orthorhombic Zr3RhAl3 [No. 63] | DFT-r2SCAN | N(EF): 0.69 per eV per atom
InUBr5 [C2/c] | DFT-HSE06 | theoretical direct band gap: 2.63 eV
AgZn(SeO4)2 [C2/m] | DFT-r2SCAN | energy offset ΔE to the next same-spin valence band: 0.02 eV
triclinic yttrium(III) selenite [No. 2] | DFT-r2SCAN | incompressibility: 47 GPa
monoclinic CaMg5Se6 [No. 12] | DFT-r2SCAN | energy offset between the first and second valence bands: 0.00 eV
monoclinic Pd5Pt2Ga3 [No. 12] | DFT-r2SCAN | mean net atomic charge of Pd from Bader analysis: -0.23 e | mean net atomic charge of Pt from Bader analysis: -0.60 e | mean net atomic charge of Ga from Bader analysis: 0.78 e
Li4V2F9 [P-3c1] | r²SCAN+U | depth of the other spin channel's band edge below the valence band maximum: 4.06 eV | width of the fully spin-polarized energy window above the CBM: 1.87 eV
triclinic Sr2TiWO6 [No. 2] | r²SCAN+U | stiffness coefficient c24: 10.5 GPa | stiffness coefficient c25: 3.7 GPa | stiffness coefficient c26: -9.5 GPa | stiffness coefficient c34: -27.4 GPa | stiffness coefficient c35: -26.5 GPa | stiffness coefficient c36: 12.4 GPa
orthorhombic Ba4CaMo3O12 [No. 71] | r²SCAN+U | NN Mo–O separation: 1.87 Å | NN Ca–O separation: 2.20 Å | NN Ba–O separation: 2.92 Å
rhombohedral Ag6RuF12 [No. 148] | DFT-r2SCAN | Ag 4d orbital occupancy per atom: 9.7 | occupied Ag 4d band center relative to the valence band maximum: -1.51 eV | Ru 4d orbital occupancy per atom: 5.5 | occupied Ru 4d band center relative to the valence band maximum: -4.66 eV | F 2p orbital occupancy per atom: 5.6 | occupied F 2p band center relative to the valence band maximum: -4.49 eV
tetragonal Cr3Pd12Ga [No. 123] | DFT-r2SCAN | Cr 3d orbital occupancy per atom: 4.8 | occupied Cr 3d band center relative to the Fermi level: -1.84 eV | Pd 4d orbital occupancy per atom: 9.3 | occupied Pd 4d band center relative to the Fermi level: -2.80 eV | Ga 4s orbital occupancy per atom: 1.2 | occupied Ga 4s band center relative to the Fermi level: -6.52 eV
trigonal Ni2ZnGa2 [No. 164] | DFT-r2SCAN | Drude plasma energy ħΩ_p: 6.13 eV | vF,rms: 7.27 ×10⁵ m/s | bulk resistivity × electron mean free path: 9.62 ×10⁻¹⁶ Ω m² | lowest plasma frequency ωp: 5.64 eV | maximum plasma energy ħω_p: 6.36 eV | ρ × λ (best axis): 8.84 ×10⁻¹⁶ Ω m²
monoclinic Ba3FeSb2O9 [No. 12] | r²SCAN+U | N(EF): 0.079 per eV per atom
monoclinic K2GeTeS2 [No. 12] | DFT-HSE06 | theoretical direct band gap: 2.43 eV | theoretical band gap including spin-orbit coupling: 2.12 eV | theoretical direct band gap with SOC: 2.29 eV
monoclinic MnW(PO4)2 [No. 11] | r²SCAN+U | theoretical direct band gap: 2.07 eV | theoretical band gap including spin-orbit coupling: 1.98 eV
triclinic NpCoGe [No. 2] | DFT-r2SCAN | Drude plasma energy ħΩ_p: 2.62 eV | vF,rms: 2.54 ×10⁵ m/s | bulk resistivity × electron mean free path: 20.4 ×10⁻¹⁶ Ω m² | lowest plasma frequency ωp: 1.93 eV | maximum plasma energy ħω_p: 2.94 eV | ρ × λ (best axis): 16.1 ×10⁻¹⁶ Ω m²
tetragonal CaMg4Sn5 [No. 123] | DFT-r2SCAN | worst-axis ρ0λ: 15.2 ×10⁻¹⁶ Ω m²
SrNiRh [Imma] | DFT-r2SCAN | magnetic moment per atom: 0.00 μB/atom
tetragonal Mg2Rh4AlGe [No. 123] | DFT-r2SCAN | unscreened intraband plasma energy: 4.68 eV | unscreened plasma energy (minimum over polarisation directions): 4.47 eV | first (lowest) plasmon energy: 18.87 eV | total solar absorptance of an opaque surface: 45 % | T_lum (film thickness 10 nm): 26 % | width of the hyperbolic region: 0.00 eV
tetragonal V4NiRu5 [No. 123] | DFT-r2SCAN | mean atomic volume: 13.1 Å^3/atom
orthorhombic VCo2Pt2 [No. 63] | DFT-r2SCAN | μ_V: -1.27 μ_B
Pd5Cu7 [C2/m] | DFT-r2SCAN | Drude plasma energy ħΩ_p: 5.84 eV | vF,rms: 7.37 ×10⁵ m/s | bulk resistivity × electron mean free path: 10.8 ×10⁻¹⁶ Ω m² | lowest plasma frequency ωp: 5.27 eV | maximum plasma energy ħω_p: 6.49 eV | ρ × λ (best axis): 8.24 ×10⁻¹⁶ Ω m²
orthorhombic KAg2Cl3 [No. 63] | r²SCAN+rVV10 | EFG tensor eigenvalue Vzz for K: -1.25 ×10²¹ V/m² | asymmetry parameter of the electric field gradient at K: 0.65 | magnitude of CQ(K): 1.82 MHz | max. NQR freq. (K): 0.974 MHz | EFG tensor eigenvalue Vzz for Ag: -6.30 ×10²¹ V/m² | asymmetry parameter of the electric field gradient at Ag: 0.73
cubic Cu3FeSe4 [No. 215] | DFT-r2SCAN | NN Fe–Se separation: 2.38 Å | NN Cu–Se separation: 2.39 Å
monoclinic KTl2InBr4 [No. 10] | r²SCAN+rVV10 | K 3p orbital occupancy per atom: 6.0 | occupied K 3p band center relative to the valence band maximum: -13.48 eV | Tl 6s orbital occupancy per atom: 2.0 | occupied Tl 6s band center relative to the valence band maximum: -4.56 eV | Tl 6p orbital occupancy per atom: 0.8 | In 5s orbital occupancy per atom: 1.9
orthorhombic CaMg2Cu [No. 63] | DFT-r2SCAN | stiffness coefficient c11: 55.7 GPa | stiffness coefficient c12: 31.9 GPa | stiffness coefficient c13: 37.5 GPa | stiffness coefficient c22: 56.4 GPa | stiffness coefficient c23: 24.5 GPa | stiffness coefficient c33: 67.5 GPa
orthorhombic AgBiOSe [No. 29] | DFT-r2SCAN | EFG tensor eigenvalue Vzz for Ag: 8.35 ×10²¹ V/m² | asymmetry parameter of the electric field gradient at Ag: 0.78 | EFG tensor eigenvalue Vzz for Bi: -9.14 ×10²¹ V/m² | asymmetry parameter of the electric field gradient at Bi: 0.09 | magnitude of CQ(Bi): 93.3 MHz | max. NQR freq. (Bi): 15.5 MHz
triclinic La2MgMoO6 [No. 2] | r²SCAN+U | electron effective mass m*: 3.10 m_0
orthorhombic CuSnVS4 [No. 74] | DFT-r2SCAN | Bader volume averaged over Cu sites: 14.3 Å^3 | Bader volume averaged over Sn sites: 14.5 Å^3 | Bader volume averaged over V sites: 9.9 Å^3 | Bader volume averaged over S sites: 23.7 Å^3
rhombohedral PuIBrF [No. 160] | r²SCAN+rVV10 | ΔE_hull: 0.0 meV per atom | E_coh per atom: 4.42 eV atom⁻¹ | theoretical density: 7.06 g cm⁻³ | ΔHf (incl. SOC): -2.512 eV atom⁻¹
monoclinic C11H13BrO3 [No. 5] | DFT-HSE06 | theoretical Eg: 5.06 eV
hexagonal RbKS2 [No. 189] | r²SCAN+rVV10 | nearest-neighbour S–S distance: 2.13 Å | NN K–S separation: 3.17 Å | NN Rb–S separation: 3.29 Å